Simulation summary

Calculations on the model's 16 Zr atoms bonded to six O in the amorphous ZrO2 in a stack of ZrO2/SiO2 bilayer on (001) silicon with PBEsol on HSE06 geometries (remark: atoms' shifts narrowly missed their lab check; one small model of the interface) yield a mean initial-state ΔBE(Zr 3d) relative to the a-ZrO2 interior average of -0.05 eV, a lowest initial-state Zr 3d BE shift with respect to the average line position inside the a-ZrO2 of -0.40 eV and a highest Zr 3d core-level BE shift excluding final-state effects, referenced to the mean line inside the amorphous ZrO2 of 0.26 eV.
With PBEsol on r²SCAN geometries, we obtain for the model's 8 Zr atoms bonded to six O in the monoclinic ZrO2(010) in a stack of metal-insulator-metal stack of monoclinic (010) ZrO2 with (001) TiN electrodes (remark: atoms' shifts narrowly missed their lab check; one small model of the interface; the stack has a lower, rebuilt form; the stack's own moments are left out; the shift's zero is unsure by a few tenths of an eV) an avg. initial-state Zr 3d CLS w.r.t. the average BE 3–5.5 Å from the metal in m-ZrO2(010) of 0.02 eV, a minimum initial-state Zr 3d core-level shift relative to the mean line position 3 to 5.5 Å from the metal in monoclinic ZrO2(010) of -0.40 eV and a highest Zr 3d binding-energy shift in the initial-state approximation, referenced to the average 3–5.5 Å from the metal in monoclinic ZrO2(010) of 0.43 eV.